Computed values

According to PBE, ordered In<sub>0.5</sub>Al<sub>0.5</sub>P (P3m1, No. 156) has a θ<sub>D</sub> from the mean sound velocity of 371.6 K.